[r²SCAN] GaY₂Si₃ in Imm2, #44: mean Bader charge (Y) = 1.61 e, mean Bader charge (Ga) = -0.66 e, mean Bader charge (Si) = -0.85 e
[r2SCAN+U] CuCr₃P₄O₁₆ in Pm, #6: mean Bader charge (Cu) = 1.37 e, mean Bader charge (Cr) = 2.03 e, mean Bader charge (P) = 3.87 e, mean Bader charge (O) = -1.43 e
[r2SCAN+rVV10] Li₂Sb₄S₇ in P-1, #2: mean Bader charge (Li) = 0.91 e, mean Bader charge (Sb) = 1.25 e, mean Bader charge (S) = -0.97 e
[r²SCAN] FePrSb₃ in Pbcm, #57: mean Bader charge (Pr) = 1.52 e, mean Bader charge (Fe) = 0.17 e, mean Bader charge (Sb) = -0.56 e
[r2SCAN+rVV10] C₂₄H₂₂K₂O₁₂P₄ in P-1, #2: mean Bader charge (K) = 0.89 e, mean Bader charge (H) = 0.23 e, mean Bader charge (C) = -0.15 e, mean Bader charge (P) = 3.68 e, mean Bader charge (O) = -1.51 e
[r²SCAN] Ba₃P₆O₆N₈ in P-3, #147: mean Bader charge (Ba) = 1.67 e, mean Bader charge (P) = 3.69 e, mean Bader charge (O) = -1.58 e, mean Bader charge (N) = -2.21 e
[r2SCAN+rVV10] C26H32N2O8 in P-1: mean Bader charge (C) = 0.34 e, mean Bader charge (H) = 0.12 e, mean Bader charge (O) = -1.25 e, mean Bader charge (N) = -1.33 e
[r²SCAN] Mg2RuIn in Imm2: mean Bader charge (Mg) = 1.54 e, mean Bader charge (Ru) = -2.19 e, mean Bader charge (In) = -0.89 e
[r2SCAN+rVV10] Y₂LaBa₃Te₆ in C2/m, #12: mean Bader charge (Ba) = 1.27 e, mean Bader charge (La) = 1.56 e, mean Bader charge (Y) = 1.75 e, mean Bader charge (Te) = -1.48 e
[r²SCAN] Te₂O₅ in P2₁, #4: mean Bader charge (Te) = 3.00 e, mean Bader charge (O) = -1.20 e
[r²SCAN] Mn₄Ti₃Ge₄ in Immm, #71: mean Bader charge (Ti) = 1.31 e, mean Bader charge (Mn) = 0.20 e, mean Bader charge (Ge) = -1.18 e
[r²SCAN] Ga₁₁ZnCo₄ in P2/m, #10: mean Bader charge (Co) = -0.59 e, mean Bader charge (Zn) = 0.15 e, mean Bader charge (Ga) = 0.20 e
[r²SCAN] Sn₂La₄N in I4/mmm, #139: mean Bader charge (La) = 1.44 e, mean Bader charge (Sn) = -1.97 e, mean Bader charge (N) = -1.83 e
[r²SCAN] Ga₄CuNi₂Y in R-3m, #166: mean Bader charge (Y) = 1.66 e, mean Bader charge (Ni) = -0.53 e, mean Bader charge (Cu) = -0.15 e, mean Bader charge (Ga) = -0.11 e
[r²SCAN] Ti4WAu3 in P4/mmm: mean Bader charge (Ti) = 1.35 e, mean Bader charge (W) = -1.23 e, mean Bader charge (Au) = -1.39 e
[r2SCAN+rVV10] BiOF in Pnma, #62: mean Bader charge (Bi) = 2.05 e, mean Bader charge (O) = -1.24 e, mean Bader charge (F) = -0.81 e